First-principles data

Compound  Symmetry  System  Theory  Remark  Isotropic ⁶⁹Ga hyperfine coupling a [MHz]  Axial ⁶⁹Ga hyperfine coupling b (A∥ = a + 2b) [MHz]
wurtzite GaN  -  Ni_Ga, charge -1, spin 1, about C1 symmetry, nucleus: Ga with 4 N at 1.90 to 1.96 Å, 3.17 Å from the atom with the most spin  PBEsol on HSE06 geometries  the isotropic part lacks core polarization  14.7  1.20
beta-Ga2O3  No. 12  F_O–V_Ga complex, charge +1, spin 3/2, on the Ga site with 4 O at a mean 1.84 Å and the O site with 3 Ga at a mean 1.91 Å, about Cs symmetry, nucleus: Ga with 6 O at 1.93 to 2.07 Å, 1.99 Å from the atom with the most spin, mean of 2 alike  DD-PBE0 on HSE06 geometries  the ground state is unsure; the isotropic part lacks core polarization  -23.2  -0.25